Simulation summary

formula, symmetry, functional, remark, E_form [eV atom⁻¹]
Nb3Ga2, P4/mbm, r²SCAN+SOC, doubtful: it includes the strain energy of another functional's geometry, -0.5
In3AlNP3, P3m1, GGA-PBEsol, -, -0.1
YSc3O6, R-3, vdW-DF, doubtful: it includes the strain energy of another functional's geometry, -3.7
Nb2WMo, Fm-3m, SevenNet-l3i5 (machine-learned potential), -, -0.1
Co7Ge, Fm-3m, SCAN+rVV10, doubtful: it includes the strain energy of another functional's geometry, -0.1
Cr4TlGa, P4/nmm, PET-OMat-S (machine-learned potential), doubtful: it relaxed to a cell whose proportions differ from the given one's by over 8%, 0.3
Ca2MnMoO6, I4/m, RPA@r²SCAN, doubtful: it includes the strain energy of another functional's geometry, -2.5
Ru3Pt, Imm2, SevenNet-0 (machine-learned potential), -, 0.0
NiPbH6, R-3m, PET-OMat-S (machine-learned potential), -, 0.2
C4Cl6, C2/m, PBEsol+D3(BJ), doubtful: it includes the strain energy of another functional's geometry, 0.1
Zr3Ir2Cu, P4/mmm, r²SCAN, -, -0.7
Ba3La3LuO9, R3, WC, doubtful: it includes the strain energy of another functional's geometry, -3.3
TiNi7, P-6m2, r²SCAN+rVV10, doubtful: it includes the strain energy of another functional's geometry, -0.2
GeSi8C, R3m, PET-OMat-S (machine-learned potential), -, 0.2
AuCu2Sn4, R-3m, r²SCAN, -, 0.0
LaPdPb, P-6m2, AM05, -, -0.7